LAK ΔSCF on r²SCAN geometries run on melt-quenched amorphous InGaZnO4 (quench rate 270 K/ps), O atom (neighbours Zn at 1.96 Å (which has 4 O), Zn at 2.02 Å (4 O), Zn at 2.06 Å (4 O), In at 2.22 Å (5 O)), non-defective cell, melt-quench realization 6 (remark: not checked against measurements; a learned potential made the glass) finished: XPS chemical shift ΔEb of the O 1s level relative to its mean in the defect-free film = 0.12 eV
PBEsol ΔSCF on r²SCAN+rVV10 geometries run on α-cristobalite SiO2(101) with 4.9 single silanols per nm², O atom (in a molecule with no bond to the surface; bonded to C; accepting 2 H bonds from O) of intact adsorbed EtCOOH, coverage 0.61 per nm² (remark: not checked against measurements) finished: core-level O 1s binding-energy shift (relative to O bonded to C in gaseous EtCOOH) = -0.10 eV